Nb5W (space group No. 12) was studied in r2SCAN+D3(BJ), where its electronic DOS in a window of about ±0.2 eV centered on the Fermi energy equals 1.163 states/eV per atom.
Mg6RhAg (space group No. 139) was studied in hybrid DFT (HSE06), where its electronic DOS in a window of about ±0.2 eV centered on the Fermi energy equals 0.257 states/eV per atom.
Within OFR2, TiZnBi (space group I4/mmm) is found to have an electronic DOS in a window of about ±0.2 eV centered on the Fermi energy of 0.616 states/eV per atom.
PtCu (space group No. 59) (lattice parameters set to PtPd values) was studied in vdW-DF-cx, where its electronic DOS in a window of about ±0.2 eV centered on the Fermi energy equals 0.953 states/eV per atom and its average Fermi velocity equals 3.314 10⁵ m/s.
Ag5Zn (space group Pmmm) was studied in GAM, where its electronic DOS in a window of about ±0.2 eV centered on the Fermi energy equals 0.261 states/eV per atom.
TiPdNiGa (space group No. 216) (lattice parameters set to TiPdNiAl values) was studied in BLYP, where its electronic DOS in a window of about ±0.2 eV centered on the Fermi energy equals 0.847 states/eV per atom, its average Fermi velocity equals 2.851 10⁵ m/s and its largest local magnetic moment (spin contribution) equals 0.000 Bohr magnetons.
Within DFT (PBEsol), LaYSiSe (space group No. 160) (lattice parameters set to LaYGeSe values) is found to have an electronic DOS in a window of about ±0.2 eV centered on the Fermi energy of 0.317 states/eV per atom, an average Fermi velocity of 3.600 10⁵ m/s, a direction-averaged Drude plasma frequency of 1.950 eV, an intraband plasma energy for polarisation parallel to the basal plane of 2.117 eV, a free-carrier plasma energy in the c direction of 1.563 eV and a bulk resistivity × MFP, directional mean of 52.60 10⁻¹⁶ Ω m².
YRhIn2 (space group No. 63) ((100) in-plane biaxial strain of +1.6%) was studied in hybrid DFT (HSE06), where its electronic DOS in a window of about ±0.2 eV centered on the Fermi energy equals 0.480 states/eV per atom, its E_strain equals 2.357 meV/atom and its average of the two in-plane principal stresses (tension taken as positive) equals 0.772 GPa.
IrPt2Al2 (space group No. 164) was studied in vdW-DF-cx, where its electronic DOS in a window of about ±0.2 eV centered on the Fermi energy equals 0.249 states/eV per atom, its polycrystalline shear modulus in the Voigt-Reuss-Hill approximation equals 73.95 GPa, its VRH Young's modulus equals 195.9 GPa, its C11 equals 296.8 GPa, its C12 equals 143.5 GPa and its C13 equals 125.3 GPa.
Ga3AlAsN3 (space group Pm) was studied in DFT (r2SCAN), where its electronic DOS in a window of about ±0.2 eV centered on the Fermi energy equals 0.067 states/eV per atom.
Within r2SCAN+D3(BJ)-ATM, MgPtPdAu (space group No. 47) is found to have an electronic DOS in a window of about ±0.2 eV centered on the Fermi energy of 0.526 states/eV per atom, an average Fermi velocity of 5.399 10⁵ m/s, a direction-averaged Drude plasma frequency of 6.136 eV and a bulk resistivity × MFP, directional mean of 9.991 10⁻¹⁶ Ω m².
Ca2Rh3As (space group No. 166) (+1% biaxial (0001) strain at constant perpendicular cell length) was studied in DFT (r2SCAN), where its electronic DOS in a window of about ±0.2 eV centered on the Fermi energy equals 0.495 states/eV per atom, its E_strain equals 3.062 meV/atom and its average of the two in-plane principal stresses (tension taken as positive) equals 2.689 GPa.
Ag3InCu2Sn2 (space group No. 38) was studied in HISS (remark: doubtful: it relaxed to a cell whose proportions differ from the given one's by over 8%), where its electronic DOS in a window of about ±0.2 eV centered on the Fermi energy equals 0.214 states/eV per atom.
Within hybrid DFT (HSE06), ZrTaHf2 (space group No. 225) is found to have an electronic DOS in a window of about ±0.2 eV centered on the Fermi energy of 1.599 states/eV per atom and an average Fermi velocity of 3.369 10⁵ m/s.
Within LDA+SOC, hcp Mn is found to have an electronic DOS in a window of about ±0.2 eV centered on the Fermi energy of 1.363 states/eV per atom and an average Fermi velocity of 3.182 10⁵ m/s.
Within hybrid DFT (HSE06), Ti2AgZnGa2 (space group No. 187) (at 12 GPa) is found to have an electronic DOS in a window of about ±0.2 eV centered on the Fermi energy of 0.361 states/eV per atom.